1. Hg2OS (P1): r2SCAN+rVV10 ρ 8.95 g/cm^3, E_compound − E_competing phases 14 meV/atom, cohesion energy 2.40 eV per atom, electronic density of states at the Fermi level N(EF) 0.05 per eV per atom
2. tetragonal Co3NiPt5 (I4mm, no. 107): r2SCAN meta-GGA average volume per atom 13.5 Å³/atom
3. trigonal cobalt fluoride (CoF2) (P-31m, no. 162): r2SCAN+U net magnetic moment μ 0.33 μB per atom
4. V2Fe4ZnSi (P4/mmm): r2SCAN meta-GGA modulus of rigidity 102 GPa, E-modulus 253 GPa